compound & symmetry & theory & average distance d$_{avg}$ from As to the 4 nearest atoms [angstrom] & average distance d$_{avg}$ from Sb to the 4 nearest atoms [angstrom] \\
\hline
Ga4SbAs3 & Cm & r²SCAN & 2.480 & 2.589 \\